Computed values

With r2SCAN+rVV10//rev-vdW-DF2, we obtain for Si<sub>2</sub>H<sub>6</sub>* → 2 SiH<sub>3</sub>* on Si-precovered Ru(10-15) (5.9 Si/nm²) (simulation cell of 1.35 nm² in the surface plane) (remark: the same calculation in rev-vdW-DF2 missed its lab check on clean surfaces' barriers; an adsorbate has partly split; an adsorbed state may be short-lived; it may split as it lands) an activation barrier from the adsorbed reactant of 0.23 eV.
Calculations on the reaction CoCp(CO)2* → Co(CO)2* + (Cp)* on Co/Si-terminated CoSi(100) precovered with 6.4 Cl per nm² (simulation cell of 1.56 nm² in the surface plane) with optB88-vdW//rev-vdW-DF2 (remark: the same calculation in rev-vdW-DF2 missed its lab check on clean surfaces' barriers; the surface itself rearranges; the layer rearranges into a higher form than its reference, and a lower one may exist; DFT didn't follow the whole path) yield an activation barrier from the adsorbed reactant of 1.55 eV.
Calculations on the reaction CN* → C* + N* on Al/Cu-terminated η2-CuAl(001) (axes b < c < a) with rev-vdW-DF2 (remark: this method missed its lab check) yield an activation barrier from the adsorbed reactant of 2.76 eV.
Calculations on *IrO(CH<sub>2</sub>CHCH<sub>2</sub>) → *Ir(CH<sub>2</sub>CHCH<sub>2</sub>) + *O over Ir(100) with optB88-vdW//rev-vdW-DF2 (remark: the same calculation in rev-vdW-DF2 missed its lab check) yield an activation barrier from the adsorbed reactant of 0.68 eV.
With r2SCAN+rVV10//rev-vdW-DF2, we obtain for the bond-breaking step that turns adsorbed CH<sub>3</sub>N(CH)CH<sub>2</sub> into adsorbed CH<sub>3</sub>N(CH)CH plus hydrogen adatom on Al/Ru-terminated RuAl(110) (remark: the same calculation in rev-vdW-DF2 missed its lab check; the slab's lower magnetic state isn't used) an activation barrier from the adsorbed reactant of 0.13 eV.
Calculations on the reaction MoOCl4* → MoOCl3* + Cl* on Mo(321) precovered with 7.2 Cl per nm² (1.11 nm² cell) with rev-vdW-DF2 (remark: this method missed its lab check on clean surfaces' barriers; an adsorbed state may be short-lived; it may split as it lands; the saddle has no imaginary mode on a rigid slab; the layer rearranges into a higher form than its reference, and a lower one may exist) yield an activation barrier from the adsorbed reactant of 0.20 eV.
Calculations on the reaction Al(N(CH3)2)2(CH3)* → Al(N(CH3)2)(CH3)* + N(CH3)2* on Al-terminated D023-ZrAl3(110) with RPBE//rev-vdW-DF2 yield an activation barrier from the adsorbed reactant of 0.55 eV and an energy of the transition state relative to the gas-phase reactant of -0.76 eV.
With RPBE//rev-vdW-DF2, we obtain for the reaction Al(dmap)* → Al* + dmap* on Al-terminated Ni2Al3(10-11) (dmap: 1-dimethylamino-2-propoxide) (remark: DFT didn't follow the whole path) an activation barrier from the adsorbed reactant of 0.73 eV.